Task: estimate the rev-vdW-DF2 result for the band of the bend of OH bonded to two Hf (the 3rd highest in wavenumber of 7 such; 2 modes per cell) at the reacting site before the step O-H* + O-Hf(OH)3* → (O)2Hf(OH)2* + H2O (earlier: HfCl4 binds at O-H and loses Cl as HCl, then H2O replaces the grafted group's Cl with OH, releasing HCl (three times)) on HfO₂(-111) (monoclinic, hydroxylated, terminal OH 2.3/nm², bridging OH 2.3/nm²) (cell covering 1.3 square nanometres) (remark: not checked against measurements).
Answer: infrared intensity (per cell, field normal to the surface) 80 km/mol

Q: What does HSE06-D3(BJ)//r²SCAN+rVV10 give for the reaction Si-H* + Al(iBu)3 → Si-Al(iBu)2* + isobutane (ligand exchange on a hydrogen-ended surface) on Si(100)-2×1 slab with the dangling bond of every dimer atom saturated by one H (calculated in a cell of 1.18 square nanometers) (remark: crowded by its periodic images; its k-points omit Γ, so the gap may be too wide)?
A: The theoretical gap of the thin slab with its surface states (at the transition state) is 2.13 eV.

Q: What does HSE06//r²SCAN+rVV10 give for the (10-10) surface of GaN, capped with one OH per top-layer Ga and one H per top-layer N, in which 1.0 OH per nm² have been replaced by Br (simulation cell with a 0.99 nm² cross-section parallel to the surface)?
A: The shift of the vacuum level from the unmodified surface (against the potential deep in the slab) is 0.27 eV.

Task: estimate the HSE06 hybrid DFT result for an Au-for-Ca substitution (Au_Ca) in cubic CaF₂ (remark: a charge may not be stable; a further charge may be stable; the carriers may be the host's own).
Answer: highest stable charge 3 e

Task: estimate the LAK on r²SCAN geometries result for an O atom (bonded to 2 Ga and 1 Zn; 2.76 Å from the defect) at an O vacancy holding one H (charge -1; as H on metal; the missing O was bonded to 2 Ga and 1 Zn; nearest metals Ga at 1.5 Å, Ga at 1.5 Å, Zn at 2.0 Å, Zn at 3.8 Å and In at 3.8 Å) in a-InGaZnO₄ (remark: such values missed their lab check; a learned potential made the glass; metals trap two of the electrons, and in HSE06 such forms are almost never as stable as charge +1).
Answer: quadrupole coupling C_Q of ¹⁷O 5.06 MHz

Task: estimate the LAK on r²SCAN geometries result for an O atom (bonded to 2 In and 1 Ga; 3.08 Å from the defect) at interstitial H (charge +1; as a hydroxyl; nearest metals Ga at 2.4 Å, In at 2.6 Å, In at 2.6 Å, In at 2.7 Å and In at 2.9 Å) in amorphous In-Ga-O with In:Ga = 1:1 (remark: such values missed their lab check; a learned potential made the glass).
Answer: quadrupole coupling C_Q of ¹⁷O 5.71 MHz

Task: estimate the DD-RSH-CAM result for interstitial Pd in 1T-HfS2 (P-3m1) (remark: a lower state may be missing; less sure for a partly filled d or f shell; this method missed its lab check).
Answer: transition level above valence band (+2/+1) 0.75 eV, transition level below conduction band (+2/+1) 1.32 eV, transition level above valence band (+1/0) 1.10 eV and transition level below conduction band (+1/0) 0.97 eV

Task: estimate the r²SCAN+rVV10 result for the added Al atom (originally bonded to 5 F) carrying 3 dmae (the surface has 3 F fewer; dmae = 2-dimethylaminoethoxide) on α-AlF3(01-12) with one added AlF3 unit (1.92 nm² cell).
Answer: Bader charge of the Al atom 2.61 e, total Bader charge of the ligands -2.39 e, outward displacement of the Al atom -0.05 Å, length of the Al atom's shortest bond to the surface 1.91 Å and number of the Al atom's remaining bonds to the surface 1

Task: estimate the HSE06 on r²SCAN geometries result for an In atom (bonded to 6 O; 3.39 Å from the defect) at an O vacancy holding one H (charge -1; as H on metal; the missing O was bonded to 4 Ga; nearest metals Ga at 1.4 Å, Ga at 1.8 Å, Ga at 2.3 Å, Ga at 2.5 Å and Ga at 3.3 Å) in amorphous In-Ga oxide (In:Ga = 1:5) (remark: such values missed their lab check, which had only other elements; a learned potential made the glass; it may ionize in a larger cell; metals trap two of the electrons, and in HSE06 such forms are almost never as stable as charge +1).
Answer: quadrupole coupling C_Q of ¹¹⁵In -189 MHz

Q: What does r2SCAN meta-GGA give for a vacancy of Si next to interstitial H in alpha-quartz SiO2 (P3221) (net spin 1 μB at charge -2 and 0 μB at charge -3, in a metastable form at charge -3) (remark: one charge is never the lowest (negative U); an unsure charge correction; one vibration describes it poorly; such values missed their lab check)?
A: The Huang Rhys factor (charge -2, from the geometry of charge -3) is 18, the effective phonon energy (charge -2, along the -2/-3 configuration coordinate) is 42 meV, the Huang Rhys factor (charge -3, from the geometry of charge -2) is 100 and the effective phonon energy (charge -3, along the -2/-3 configuration coordinate) is 22 meV.

Task: estimate the HSE06 hybrid DFT result for a Ga-for-Al substitution neighboring a missing N atom (Ga_Al–v_N) in wurtzite AlN (spin-polarized, total moment 0 μB at charge state +1 and 1 μB at charge state 0) (remark: such values missed their lab check).
Answer: relaxation energy (charge +1, from the geometry of charge 0) 0.86 eV, Huang Rhys factor (charge +1, from the geometry of charge 0) 19, effective phonon energy (charge +1, along the +1/0 configuration coordinate) 38 meV, relaxation energy (charge 0, from the geometry of charge +1) 0.86 eV, Huang Rhys factor (charge 0, from the geometry of charge +1) 18 and effective phonon energy (charge 0, along the +1/0 configuration coordinate) 40 meV

Q: What does PBEsol on HSE06 geometries give for an Ir-for-In substitution (Ir_In) in bixbyite In₂O₃ (charge +2, spin 1, on the In site with 6 O at a mean 2.18 Å, about Ci symmetry, nucleus: In with 6 O at 2.12 to 2.28 Å, 3.37 Å from the atom with the most spin, mean of 2 alike)?
A: The quadrupole coupling eQVzz/h of ¹¹⁵In is 154 MHz and the net spin on the atom (in its Voronoi cell) is -0.002 electrons.

Q: What does r2SCAN meta-GGA give for an O atom (bonded to 2 In and 1 Ga; 2.94 Å from the defect) at an O vacancy (charge 0; the missing O was bonded to 2 In and 2 Zn; nearest metals In at 1.3 Å, Zn at 2.1 Å, In at 2.4 Å, Zn at 3.1 Å and Zn at 3.1 Å) in a-In–Ga–Zn–O with cation ratio In:Ga:Zn = 2:1:3 (remark: such values missed their lab check; a learned potential made the glass)?
A: The quadrupole coupling C_Q of ¹⁷O is 4.60 MHz and the field-gradient asymmetry η is 0.37.

Q: What does r2SCAN meta-GGA give for an O atom (bonded to 1 In, 1 Ga and 1 Zn; 3.23 Å from the defect) at interstitial H (charge +1; as a hydroxyl; nearest metals Ga at 2.5 Å, In at 2.6 Å, In at 2.6 Å, In at 2.9 Å and In at 3.1 Å) in a-In–Ga–Zn–O with cation ratio In:Ga:Zn = 5:1:3 (remark: not checked against measurements; a learned potential made the glass; without the cell's charged background, about 0.2 eV higher per unit of positive charge; with the core hole its sign may differ)?
A: The initial-state O 1s binding-energy shift (relative to its element's mean in the defect-free film) is 0.32 eV and the initial-state O 1s binding-energy shift (relative to the same atom without the defect) is -0.01 eV.

Task: estimate the HSE06 hybrid DFT result for a Ga-for-Al substitution neighboring a La-for-Al substitution (Ga_Al–La_Al) in corundum (Al₂O₃) (q = +2, S = 1, approximate C1 symmetry).
Answer: net spin on all the Al atoms -0.03 electrons, net spin on all the Ga atoms -0.01 electrons, net spin on all the La atoms 0.04 electrons and net spin on all the O atoms 2.00 electrons

Q: What does ωB97M-V/SMD//B3LYP-D4 give for the aqueous-phase water attack that breaks the Si-N bond of the Si oxynitride model cluster Si(OSiH₃)(NH₂)₂-NHSiH₃ (extra explicit H2O: 3, medium: pure water, path: associative, not the lowest found) (remark: this method missed its lab check; ωB97M-V's Si-N barriers are far below those from measured etch rates)?
A: The Gibbs energy barrier at 25 °C (largest rise from the reactants or any minimum reached first) is 84.9 kJ/mol.

Q: What does rev-vdW-DF2 give for subsurface phosphorus occupying an interstitial position in Pd(100) (most stable subsurface site within 2.15 Å of the surface, 1.6 P per nm²) (remark: this method missed its lab check on pure metals; a host atom moved far off its site; metastable, as a structure with a displaced host atom lies lower)?
A: The absorption energy (P taken from gaseous PH3 minus 3/2 H2, negative if exothermic) is -1.93 eV and the energy relative to P on the surface is 1.02 eV.

Task: estimate the HSE06 on r²SCAN geometries result for an O atom (bonded to 4 In; to 3 In without the defect; 3.73 Å from the defect) at two interstitial H from a split H2 (charge 0; as one H on metal and a hydroxyl; the metals nearest to either H are In at 1.9 Å, In at 2.0 Å, In at 2.5 Å, In at 2.6 Å and In at 2.7 Å) in a-In–Ga–Zn–O with cation ratio In:Ga:Zn = 10:1:1 (remark: such values missed their lab check; a learned potential made the glass).
Answer: quadrupole coupling C_Q of ¹⁷O 3.51 MHz

Task: estimate the LAK on r²SCAN geometries result for an O atom (bonded to 4 In; 3.15 Å from the defect) at an O vacancy holding one H (charge +1; as H on metal; the missing O was bonded to 3 In; nearest metals In at 2.0 Å, In at 2.5 Å, In at 3.2 Å, In at 3.3 Å and Ga at 3.5 Å) in a-In–Ga–Zn–O with cation ratio In:Ga:Zn = 3:2:1 (remark: such values missed their lab check; a learned potential made the glass; the sign means little, as η is near 1).
Answer: quadrupole coupling C_Q of ¹⁷O -1.60 MHz

Q: What does PBEsol ΔSCF on r²SCAN geometries give for a Be-for-Ga substitution neighboring a missing O atom (Be_Ga–v_O) in monoclinic Ga₂O₃ (charge -1, on the O site with 3 Ga at 1.84 to 1.94 Å and the Ga site with 6 O at 1.94 to 2.07 Å, atom: Ga with 3 O at 1.90 to 1.95 Å and 1 Ga at 2.43 Å, 1.6 Å from the defect) (remark: such values missed their lab check, which had only other elements)?
A: The core-level Ga 2p binding-energy shift (relative to the same site in the perfect crystal) is -0.73 eV and the core-level Ga 2p binding-energy shift (relative to the mean over Ga's sites in the perfect crystal) is -0.66 eV.

Task: estimate the r²SCAN+rVV10 result for a Si dangling bond back-bonded to three Si atoms near the HfO₂/Si(001) interface (0.6 Å into the Si from interface 1, the upper (001) face of Si against HfO2, total charge 0, reaction: Si• + H2 → Si-H + H) (remark: one path at one site in one model; the same calculation in HSE06 missed its lab check).
Answer: reaction energy from separated reactants to separated products 1.35 eV

Task: estimate the HSE06 on r²SCAN geometries result for InGaZnO4 (R3m) with Br on 2.78% of the O sites (1.4×10²¹ cm⁻³) (crystal with Ga and Zn in separate layers, periodic array of neutral dopants, site beside 1 Ga and 3 Zn, at the undoped r2SCAN lattice, site symmetry m, no spin-orbit coupling) (remark: not checked against measurements).
Answer: Fermi level above the conduction band edge (undoped host with as many electrons in rigid bands) 1.329 eV and density of states at the Fermi level (undoped host with as many electrons in rigid bands) 2e+21 per eV per cm³

Q: What does PBEsol on HSE06 geometries give for a F-for-O substitution neighboring F in an interstitial position (F_O–Fᵢ) in monoclinic ZrO₂ (charge -1, spin 1/2, on the O site with 3 Zr at a mean 2.09 Å, about C1 symmetry, nucleus: O with 4 Zr at 2.17 to 2.30 Å, 2.19 Å from the atom with the most spin)?
A: The isotropic ¹⁷O hyperfine coupling a is 2.17 MHz, the axial ¹⁷O hyperfine coupling b (A∥ = a + 2b) is -3.60 MHz, the quadrupole coupling eQVzz/h of ¹⁷O is -0.22 MHz and the net spin on the atom (in its Voronoi cell) is 0.045 electrons.

Q: What does GGA-PBEsol give for Al at the [1-10]-tilt Σ3 (112) coherent twin boundary in body-centered cubic W (solute coverage 1.36 atoms/nm²) (remark: the same calculation in r2SCAN missed its lab check)?
A: The segregation energy from its most stable site in bulk W (negative if bound) (most stable site) is -0.12 eV.